Simulation summary

r2SCAN+rVV10 run on O vacancy with added 2 H near the interface of amorphous HfO2 on monolayer WSe2, 2.0 Å into the a-HfO₂ from interface 1 (remark: one site in one model; the defect moves or rebonds away from this site; includes a wider rearrangement of the stack; a lower structure may be missing; not checked against measurements) finished: binding energy (positive if bound) relative to 2 separate atoms of interstitial H 5.3 Å into the amorphous HfO2 (Fermi level at mid-gap of monolayer WSe2) = 1.23 eV, binding energy (positive if bound) relative to 2 separate atoms of interstitial H 5.3 Å into the amorphous HfO2 (Fermi level at the CBM of monolayer WSe2) = 3.16 eV